Computed values

the N_O defect in a-In-Ga-Zn-O with a cation ratio of In:Ga:Zn = 3:2:1 (E$_{F}$ at the CBM, chemical potentials referenced to ½N$_{2}$ and ½O$_{2}$) was studied in r2SCAN (remark: a learned potential made the glass; not checked against measurements, and a related check on crystals missed; a single hole may be bound too weakly), where its standard deviation of the defect formation energy across sites (q = 0) equals 0.20 eV.
Within HSE06, interstitial chlorine in amorphous indium zinc oxide (In:Zn = 5:1) (Fermi energy at E$_{C}$, chemical potential set by ½Cl$_{2}$) (remark: a learned potential made the glass; not checked against measurements) is found to have a standard deviation of the defect formation energy across sites (q = -1) of 0.49 eV.
an O vacancy holding one H in amorphous In-Ga-Zn oxide (In:Ga:Zn = 4:2:3) (Fermi level at the conduction band minimum, against ½O2 and ½H2) was studied in r2SCAN (remark: a learned potential made the glass; not checked against measurements), where its standard deviation of the defect formation energy across sites (q = +1) equals 0.26 eV.
interstitial O in amorphous In-Ga-Zn oxide (In:Ga:Zn = 10:1:1) (Fermi level at the conduction band minimum, against ½O2) was studied in HISS (remark: a learned potential made the glass; not checked against measurements, and a related check on crystals missed), where its standard deviation of the defect formation energy across sites (q = 0) equals 0.21 eV and its standard deviation of the defect formation energy across sites (q = -2) equals 0.39 eV.
missing oxygen atom in an amorphous InGaZnO$_{4}$ network quenched at 270 K/ps (Fermi energy at E$_{C}$, chemical potential set by ½O$_{2}$) was studied in DD-PBE0 (remark: a learned potential made the glass; not checked against measurements; some of its traps are shallow in r2SCAN, and may ionise in a larger cell), where its standard deviation of the defect formation energy across sites (q = 0) equals 0.46 eV.
Within DD-PBE0, interstitial fluorine in amorphous indium zinc oxide (In:Zn = 1:2) (Fermi energy at E$_{C}$, chemical potential set by ½F$_{2}$) (remark: a learned potential made the glass; not checked against measurements) is found to have a standard deviation of the defect formation energy across sites (q = -1) of 0.23 eV.
the N_O defect in a-In-Zn-O (In/Zn = 1/5) (E$_{F}$ at the CBM, chemical potentials referenced to ½N$_{2}$ and ½O$_{2}$) was studied in HSE06 (remark: a learned potential made the glass; not checked against measurements, and a related check on crystals missed; a single hole may be bound too weakly), where its standard deviation of the defect formation energy across sites (q = 0) equals 0.13 eV.
interstitial O in amorphous In-Ga oxide (In:Ga = 2:1) (Fermi level at the conduction band minimum, against ½O2) was studied in HSE06 (relaxed in HSE06) (remark: a learned potential made the glass; not checked against measurements, and a related check on crystals missed), where its standard deviation of the defect formation energy across sites (q = 0) equals 0.22 eV, its standard deviation of the defect formation energy across sites (q = -1) equals 0.25 eV and its standard deviation of the defect formation energy across sites (q = -2) equals 0.34 eV.
Within DD-PBE0, oxygen vacancy (V_O) in amorphous gallium zinc oxide with Ga:Zn = 2:1 (Fermi energy at E$_{C}$, chemical potential set by ½O$_{2}$) (remark: a learned potential made the glass; not checked against measurements) is found to have a standard deviation of the defect formation energy across sites (q = +2) of 0.71 eV and a standard deviation of the defect formation energy across sites (q = 0) of 0.35 eV.
Within HSE06, H_O (one H on an O site) in amorphous In-Ga-Zn oxide with In:Ga:Zn = 3:1:2 (E$_{F}$ at the CBM, chemical potentials referenced to ½O$_{2}$ and ½H$_{2}$) (remark: a learned potential made the glass; not checked against measurements) is found to have a standard deviation of the defect formation energy across sites (q = +1) of 0.26 eV.
Within HISS, oxygen vacancy in amorphous In–Ga–Zn–O (In:Ga:Zn = 2:3:1) (Fermi energy at E$_{C}$, chemical potential set by ½O$_{2}$) (remark: a learned potential made the glass; not checked against measurements) is found to have a standard deviation of the defect formation energy across sites (q = +2) of 0.81 eV.
Within HSE06 (relaxed in HSE06), the F_O defect in a-In-Ga-Zn-O with a cation ratio of In:Ga:Zn = 3:1:1 (E$_{F}$ at the CBM, chemical potentials referenced to ½F$_{2}$ and ½O$_{2}$) (remark: a learned potential made the glass; not checked against measurements; the sites that gave a value needn't be typical; some sites trap no further electrons; some of its traps are shallow in r2SCAN, and may ionise in a larger cell) is found to have a standard deviation of the defect formation energy across sites (q = -1) of 0.65 eV.
Within DD-PBE0, oxygen vacancy (V_O) in amorphous indium gallium oxide with In:Ga = 1:1 (Fermi energy at E$_{C}$, chemical potential set by ½O$_{2}$) (remark: a learned potential made the glass; not checked against measurements) is found to have a standard deviation of the defect formation energy across sites (q = +2) of 0.77 eV.
Within HSE06, oxygen vacancy (V_O) in amorphous indium zinc oxide with In:Zn = 1:3 (Fermi energy at E$_{C}$, chemical potential set by ½O$_{2}$) (remark: a learned potential made the glass; not checked against measurements) is found to have a standard deviation of the defect formation energy across sites (q = +2) of 0.63 eV.
Within DD-PBE0, an O vacancy with two H inside, in amorphous InGaZnO (cation ratio In:Ga:Zn = 1:2:1) (E$_{F}$ at the CBM, chemical potentials referenced to ½O$_{2}$ and ½H$_{2}$) (remark: a learned potential made the glass; not checked against measurements) is found to have a standard deviation of the defect formation energy across sites (q = +2) of 0.31 eV and a standard deviation of the defect formation energy across sites (q = 0) of 0.32 eV.
Within r2SCAN, the Cl_O defect in a-In-Zn-O (In/Zn = 2/1) (E$_{F}$ at the CBM, chemical potentials referenced to ½Cl$_{2}$ and ½O$_{2}$) (remark: a learned potential made the glass; not checked against measurements; some sites trap no further electrons) is found to have a standard deviation of the defect formation energy across sites (q = +1) of 0.30 eV.